ferroelectric orthorhombic HfO2, scandium–hydrogen complex (Sc_Hf–H_i), charge -1, spin 1/2, about C1 symmetry, nucleus: Hf with 7 O at 2.05 to 2.30 Å and 1 H at 2.32 Å, 2.32 Å from the atom with the most spin by DD-PBE0 on HSE06 geometries (remark: this charge is never the stable one; the electron may be partly the host's own) -> spin-up minus spin-down electron count in the atom's Voronoi cell 0.097 electrons